{"formula": "AgGa5", "sg": "P4/mmm", "xc": "r²SCAN", "mean Bader basin volume (Ag) [Å³]": 18.3, "mean Bader basin volume (Ga) [Å³]": 17.3}
{"formula": "MoSeS", "sg": "P-3m1, #164", "xc": "r2SCAN+rVV10", "mean Bader basin volume (Mo) [Å³]": 13.1, "mean Bader basin volume (Se) [Å³]": 23.9, "mean Bader basin volume (S) [Å³]": 21.5}
{"formula": "Ce8VS17", "sg": "C2/m", "xc": "r²SCAN", "mean Bader basin volume (Ce) [Å³]": 18.1, "mean Bader basin volume (V) [Å³]": 9.5, "mean Bader basin volume (S) [Å³]": 25.5}
{"formula": "Pd2Zn3In", "sg": "P6/mmm, #191", "xc": "r²SCAN", "mean Bader basin volume (Pd) [Å³]": 17.7, "mean Bader basin volume (Zn) [Å³]": 13.7, "mean Bader basin volume (In) [Å³]": 20.4}
{"formula": "MnIr4Al3", "sg": "I4/mmm, #139", "xc": "r²SCAN", "mean Bader basin volume (Mn) [Å³]": 9.1, "mean Bader basin volume (Ir) [Å³]": 21.7, "mean Bader basin volume (Al) [Å³]": 4.3}
{"formula": "BaCuMg2S4", "sg": "Cmcm, #63", "xc": "r²SCAN", "mean Bader basin volume (Ba) [Å³]": 25.0, "mean Bader basin volume (Cu) [Å³]": 12.0, "mean Bader basin volume (Mg) [Å³]": 6.0, "mean Bader basin volume (S) [Å³]": 29.1}
{"formula": "HfAgZn", "sg": "P4/nmm", "xc": "r²SCAN", "mean Bader basin volume (Hf) [Å³]": 18.5, "mean Bader basin volume (Ag) [Å³]": 17.9, "mean Bader basin volume (Zn) [Å³]": 16.3}
{"formula": "BaCa2Ir", "sg": "Cmcm, #63", "xc": "r2SCAN+rVV10", "mean Bader basin volume (Ba) [Å³]": 36.2, "mean Bader basin volume (Ca) [Å³]": 23.5, "mean Bader basin volume (Ir) [Å³]": 47.6}
{"formula": "SrCaGa3", "sg": "Cmcm, #63", "xc": "r²SCAN", "mean Bader basin volume (Sr) [Å³]": 20.4, "mean Bader basin volume (Ca) [Å³]": 16.8, "mean Bader basin volume (Ga) [Å³]": 31.0}
{"formula": "Tm3Cu4Sn4", "sg": "Immm", "xc": "r²SCAN", "mean Bader basin volume (Tm) [Å³]": 16.6, "mean Bader basin volume (Cu) [Å³]": 16.0, "mean Bader basin volume (Sn) [Å³]": 26.4}
{"formula": "Ho3Ga2", "sg": "I4/mcm, #140", "xc": "r²SCAN", "mean Bader basin volume (Ho) [Å³]": 19.4, "mean Bader basin volume (Ga) [Å³]": 31.8}
{"formula": "Eu4MgTi3O12", "sg": "P-1", "xc": "r²SCAN", "mean Bader basin volume (Eu) [Å³]": 15.5, "mean Bader basin volume (Mg) [Å³]": 4.3, "mean Bader basin volume (Ti) [Å³]": 6.7, "mean Bader basin volume (O) [Å³]": 12.4}
{"formula": "RhAuIn2", "sg": "P4/mmm", "xc": "r²SCAN", "mean Bader basin volume (Rh) [Å³]": 18.4, "mean Bader basin volume (Au) [Å³]": 22.0, "mean Bader basin volume (In) [Å³]": 16.0}
{"formula": "Cu3Cr4Ti2Se12", "sg": "C2/c, #15", "xc": "r²SCAN", "mean Bader basin volume (Cu) [Å³]": 14.8, "mean Bader basin volume (Cr) [Å³]": 10.7, "mean Bader basin volume (Ti) [Å³]": 9.7, "mean Bader basin volume (Se) [Å³]": 26.7}
{"formula": "K3Sc3HfTe8", "sg": "R-3m, #166", "xc": "r2SCAN+rVV10", "mean Bader basin volume (K) [Å³]": 22.5, "mean Bader basin volume (Sc) [Å³]": 11.8, "mean Bader basin volume (Hf) [Å³]": 15.2, "mean Bader basin volume (Te) [Å³]": 46.9}
{"formula": "Rh2ZrSi", "sg": "Cmcm, #63", "xc": "r²SCAN", "mean Bader basin volume (Rh) [Å³]": 18.4, "mean Bader basin volume (Zr) [Å³]": 13.1, "mean Bader basin volume (Si) [Å³]": 11.5}
{"formula": "ScCoBC", "sg": "P4/nmm, #129", "xc": "r²SCAN", "mean Bader basin volume (Sc) [Å³]": 9.3, "mean Bader basin volume (Co) [Å³]": 11.5, "mean Bader basin volume (B) [Å³]": 6.8, "mean Bader basin volume (C) [Å³]": 15.1}
{"formula": "RuPdGa2", "sg": "P4/mmm", "xc": "r²SCAN", "mean Bader basin volume (Ru) [Å³]": 16.7, "mean Bader basin volume (Pd) [Å³]": 16.1, "mean Bader basin volume (Ga) [Å³]": 11.3}
{"formula": "Ca2Ni3RuAs4", "sg": "P-4m2, #115", "xc": "r²SCAN", "mean Bader basin volume (Ca) [Å³]": 12.9, "mean Bader basin volume (Ni) [Å³]": 13.7, "mean Bader basin volume (Ru) [Å³]": 18.9, "mean Bader basin volume (As) [Å³]": 19.7}
{"formula": "PtGe2", "sg": "Pnnm, #58", "xc": "r²SCAN", "mean Bader basin volume (Pt) [Å³]": 20.3, "mean Bader basin volume (Ge) [Å³]": 16.4}
{"formula": "CaLa2Mg3", "sg": "P4/mmm, #123", "xc": "r²SCAN", "mean Bader basin volume (Ca) [Å³]": 18.4, "mean Bader basin volume (La) [Å³]": 33.1, "mean Bader basin volume (Mg) [Å³]": 35.0}
{"formula": "La2CoInBi", "sg": "P4/mmm, #123", "xc": "r2SCAN+rVV10", "mean Bader basin volume (La) [Å³]": 24.2, "mean Bader basin volume (Co) [Å³]": 17.2, "mean Bader basin volume (In) [Å³]": 25.8, "mean Bader basin volume (Bi) [Å³]": 44.0}
{"formula": "Sr3WO5Cl2", "sg": "Cmcm, #63", "xc": "r²SCAN", "mean Bader basin volume (Sr) [Å³]": 18.1, "mean Bader basin volume (W) [Å³]": 9.8, "mean Bader basin volume (O) [Å³]": 15.2, "mean Bader basin volume (Cl) [Å³]": 31.8}
{"formula": "CeMn3Cr4O12", "sg": "Im-3, #204", "xc": "r2SCAN+U", "mean Bader basin volume (Ce) [Å³]": 15.5, "mean Bader basin volume (Mn) [Å³]": 8.9, "mean Bader basin volume (Cr) [Å³]": 7.4, "mean Bader basin volume (O) [Å³]": 11.0}